Task: estimate the HSE06 on r2SCAN geometries result for an O atom (bonded to 2 In and 1 Ga; 3.43 Å from the defect) at an O vacancy holding one H (charge -1; as H on metal; the missing O was bonded to 2 Ga and 1 Zn; nearest metals In at 2.0 Å, In at 2.1 Å, In at 2.4 Å, Ga at 2.8 Å and Ga at 3.5 Å) in a-InGaZnO4 (remark: such values missed their lab check; a learned potential made the glass; it may ionize in a larger cell; metals trap two of the electrons, and in HSE06 such forms are almost never as stable as charge +1).
Answer: quadrupole coupling C_Q of ¹⁷O 5.75 MHz